With a photovoltaic cell's simulation (drift-diffusion, with HSE06's gap and AMSET on r²SCAN's bands), we obtain for CdGeN2 [#92] a cell efficiency under the laser at 520 nm of 6.4 %, a fill factor under the laser at 520 nm of 54 %, a short-circuit current per watt under the laser at 520 nm of 78 mA/W and an open-circuit voltage under the laser at 520 nm of 1.54 V.